SevenNet-0 (machine-learned potential) run on SnGeSi6 (P-42m), at 1.5 GPa finished: volume = 21.7 Å³ per atom
optB88-vdW run on LiAgCl2 (R3m, rhombohedral) (remark: without LO-TO splitting) finished: maximum zone-center phonon frequency (no LO-TO splitting) = 358 cm-1
SevenNet-l3i5 (machine-learned potential) run on PtNiGe (I-4m2, tetragonal), (001) plane strained biaxially by -1.5% finished: volume = 15.5 Å³ per atom
PBEsol run on rhombohedral KNbO3 (R3m, rhombohedral), (0001) plane strained biaxially by +0.8% finished: calculated smallest valence-to-conduction band gap at the same k-point = 3.394 eV
LDA run on zinc-blende GaN (F-43m), +1.5% uniaxial strain along [001] finished: directionally averaged hole effective mass (harmonic mean) = 0.338 m₀; vs experiment: unstrained GaN (hexagonal, P63mc): hole mass 0.6 m_e (298 K)
BLYP run on LaYAl2O6 (P4/mmm, tetragonal) finished: calculated band gap = 3.34 eV
PBEsol run on FeIr2Sn3 (Cmmm, orthorhombic) finished: electronic DOS in a window of about ±0.2 eV centered on the Fermi energy = 0.853 states/eV per atom, spin polarisation near the Fermi level = -63.32 %, maximum local spin moment = 1.669 μB
PBEsol run on La2Al3Pb (Pmm2, orthorhombic) finished: enthalpy of formation = -0.45 eV per atom
LDA run on Al6Sb5As (Pm, monoclinic), uniaxial strain ε = -3% along [100] finished: directionally averaged hole effective mass (harmonic mean) = 0.181 m₀
WC run on Cs5RbBr6 (P2/m, monoclinic) finished: calculated smallest valence-to-conduction band gap at the same k-point = 4.474 eV
PBEsol run on ordered Hf0.5Zr0.5SiS4 (I-4m2, tetragonal) finished: calculated density = 3.909 g/cm3, mean nearest-neighbour (NN) spacing = 2.206 Å, lattice constant a = 8.207 Å, unit cell dimension c = 7.345 Å, first-shell ⟨d⟩ at the S site = 2.123 Å
SevenNet-l3i5 (machine-learned potential) run on GeHfO4 (Cmmm, orthorhombic) finished: wavenumber of the lowest-lying optical phonon at the Brillouin zone centre (negative if imaginary) = 136.3 cm-1